Computed values

[r²SCAN] BaYZn2Ge2 (#194), neutral antisite Ba on the Y sublattice (Ba_Y), 36-atom cell, from the pure elements: E_form = 1.27 eV
[MACE-MPA-0 (machine-learned potential)] FeIr8 (#139): bulk elastic modulus = 384 GPa